Simulation summary

When the (010) Tl₂Ag₂GeTe₄ surface [Fmm2] is calculated with r²SCAN, the surface formation energy is 0.1 J/m². When the (201) L10 CoPt surface [P4/mmm] is calculated with r²SCAN, the surface formation energy is 2.0 J/m². We ran r²SCAN on the (211) Nb₅Si₂As surface [I4/mcm] and found that its surface formation energy is 2.3 J/m². When the (11-21) SrNi₂Ir₃ surface [P6/mmm] (non-spin-polarized) is calculated with r²SCAN, the surface formation energy is 1.9 J/m².